Calculated properties

Task: estimate the DFT-r2SCAN result for an In atom (neighbours O at 2.06, 2.13, 2.17, 2.23, 2.24 and 2.34 Å; nearest metal Ga at 2.84 Å; 5.05 Å from the defect) at an O vacancy holding one H (charge 0; as H on metal; the missing O was bonded to 1 In, 1 Ga and 1 Zn; nearest metals Zn at 1.8 Å, In at 2.4 Å, Ga at 2.8 Å, In at 3.2 Å and Zn at 3.4 Å) in low-density non-crystalline InGaZnO$_4$ (mass density 5.53 g/cm³) (remark: not checked against measurements; a learned potential made the glass; it may ionize in a larger cell; this method's Ga and In couplings were 30 to 70% too small in two measured radicals; the isotropic part lacks core polarization; this form is never the stable one in HSE06).
Answer: ¹¹⁵In Fermi contact hyperfine coupling 92.6 MHz, ¹¹⁵In HFCC (smallest-magnitude principal component) 91.4 MHz, ¹¹⁵In HFCC (intermediate-magnitude principal component) 92.0 MHz and principal hyperfine parameter A$_{ii}$ of ¹¹⁵In (largest in magnitude) 94.3 MHz

Task: estimate the scalar-relativistic r²SCAN result for a two-atom system of uncharged Na and P in free space (lowest-energy state found, ratio of the interatomic potential to the unscreened nuclear repulsion) (remark: not checked against measurements).
Answer: interatomic screening function at 0.8 Å separation 0.0327, interatomic screening function at 0.9 Å separation 0.0231, interatomic screening function at 1 Å separation 0.0169, interatomic screening function at 1.1 Å separation 0.0127, interatomic screening function at 1.2 Å separation 0.00976 and interatomic screening function at 1.3 Å separation 0.00764

Q: What does detailed balance with unit sticking on optB88-vdW//rev-vdW-DF2 give for MoOI$_4$* on Si-terminated Mo$_5$Si$_3$(110) (remark: the same calculation in rev-vdW-DF2 missed its lab check on binding energies; some starts fell apart, so it may be short-lived)?
A: The log10 of the desorption rate constant in s⁻¹ at 200 °C is -27.0, the log10 of the desorption rate constant in s⁻¹ at 300 °C is -19.0 and the log10 of the desorption rate constant in s⁻¹ at 400 °C is -13.4.

Q: What does PBE0-D3(BJ)//ωB97X-D3(BJ) give for the gas-phase silylation CrO2Cl2 + SiH4 → CrO2(SiH3)Cl + HCl (remark: not checked against measurements; a lower saddle may exist)?
A: The activation enthalpy at 298 K relative to the separated reactants on the singlet surface is 142.5 kJ mol⁻¹.

Q: What does ωB97X-D3(BJ) give for gaseous NiCl2(OH2)⁻ (doublet, in loosely held pieces, anion of: aquadichloronickel)?
A: The Hirshfeld charge on Ni is -0.06 e, the Hirshfeld charge per Cl atom is -0.43 e, the Hirshfeld spin on Ni is 0.94 and the Hirshfeld spin population per Cl atom is 0.03.

Task: estimate the r²SCAN+rVV10 result for a C atom (bonded to 3 H and B; one of 3 alike) of intact adsorbed BMe3 on β-Si$_3$N$_4$(0001) surface with 6.0 NH$_2$ and 6.0 NH groups per nm² (θ = 0.67 nm⁻²).
Answer: bonded C–H distance 1.10 angstrom, bonded C–B distance 1.61 angstrom and height relative to the topmost heavy atom of the surface before adsorption 2.0 angstrom

Task: estimate the ωB97X-D3(BJ) result for gaseous HfHI3.
Answer: dipole moment μ 0.49 D

Q: What does HSE06 on r²SCAN geometries give for an O atom (bonded to 2 In and 2 Zn; 2.85 Å from the defect) at an O vacancy (charge +2; the missing O was bonded to 1 In and 3 Zn; nearest metals In at 2.1 Å, Zn at 2.3 Å, Zn at 2.7 Å, Zn at 3.1 Å and Zn at 3.2 Å) in a-InZnO (In:Zn = 1:3) (remark: such values missed their lab check; a learned potential made the glass)?
A: The ¹⁷O quadrupolar coupling constant C_Q is -3.44 MHz.

Task: estimate the rev-vdW-DF2 result for Pt(CH$_3$)$_2$(CO)$_2$* + H* → Pt(CH$_3$)(CO)$_2$* + CH$_4$* on the Si-terminated PtSi(011) surface (b < a < c) (remark: this method puts whole depositions too far uphill).
Answer: energy of reaction with all species adsorbed separately -0.35 eV

Q: What does r²SCAN+rVV10//rev-vdW-DF2 give for the reaction MoH2Cp2* → MoH2(cyclo[CCHCHCHCH])(Cp)* + H* on Si-terminated Mo3Si(110) (remark: this method puts whole depositions too far uphill)?
A: The energy of reaction with all species adsorbed separately is -1.18 eV.

Task: estimate the r²SCAN + Boltzmann transport with a constant mean free path result for NiGa5 (I4/mcm) (r2SCAN structure) (remark: not checked against measurements).
Answer: orbital contribution to the transverse MR ratio (3-axis avg., B·λ = 100 T·nm) 4.1 %, orbital contribution to the transverse MR ratio (3-axis avg., B·λ = 1000 T·nm) 110 %, longitudinal orbital MR ratio [ρ(B) − ρ(0)]/ρ(0) at Bℓ = 100 T nm, three-axis mean 2.2 % and longitudinal orbital MR ratio [ρ(B) − ρ(0)]/ρ(0) at Bℓ = 1000 T nm, three-axis mean 30 %

Task: estimate the scalar-relativistic LDA result for a two-atom system of uncharged Nb and Hg in free space (unrestricted formalism, lowest electronic state obtained) (remark: unlike r2SCAN's).
Answer: twice the total spin projection (2S_z) at 0.4 Å 3 and twice the total spin projection (2S_z) at 0.9 Å 3

Q: What does harmonic transition-state theory on RPBE//rev-vdW-DF2 give for the reaction Si2Cl6* → SiCl2SiCl3* + Cl* on Ni/Si-terminated NiSi(111) (remark: the reactant is unbound in this method, so this means little)?
A: The log10(k$_f$/s⁻¹) at 200 °C is 3.1, the log10(k$_f$/s⁻¹) at 300 °C is 4.7 and the log10(k$_f$/s⁻¹) at 400 °C is 5.9.

Task: estimate the RPBE on r²SCAN+rVV10 geometries result for a lone manganese (Mn) atom on free-standing monolayer h-BN with a six-atom vacancy (one ring) singly H-terminated at each of 6 rim atoms (remark: the same calculation in r2SCAN+rVV10 missed its lab check).
Answer: binding energy at the most stable site, relative to the free atom (positive = bound) -0.09 eV, transition-state energy relative to the isolated atom, for passage through the sheet 1.39 eV, energy of the most strongly bound site measured from the adatom state on the pristine sheet 0.01 eV and transition-state energy for passing through the sheet, relative to an adatom on the pristine sheet 1.32 eV

Task: estimate the HISS result for a complex of a P substitutional on Si and an interstitial H atom in 4H-SiC (at the h site of Si, total magnetic moment 1 μ_B for q = +1 and 0 μ_B for q = 0, metastable configuration for q = 0) (remark: one charge is never the lowest (negative U); from an extrapolated curve; such barriers missed their lab check, and real ones can be far lower).
Answer: classical thermal barrier for electron capture from the 1D configuration-coordinate model, starting charge state +1 1.31 eV

Q: What does r²SCAN+rVV10//rev-vdW-DF2 give for the reaction cyclo[C(O)CHCHCHCHCHCHCH]* + O* → cyclo[C(O)CCHCHCHCHCHCH]* + OH* on Cu(111) (remark: not checked against measurements)?
A: The energy of reaction with all species adsorbed separately is 0.31 eV.